According to PBEsol, CuZnHgBTe₄ in I4̄, tetragonal has a volume of 25.7 Å³/atom.

According to HSE06, Mg6Zn4CdSi in Cmmm has a volume of 18.7 Å³/atom.

At the optPBE-vdW level, Mg2AlO4 in I4/mmm shows a volume of 10.2 Å³/atom.

At the MS1 level, MgSn₃ in P4/mmm, tetragonal shows a volume of 25.0 Å³/atom.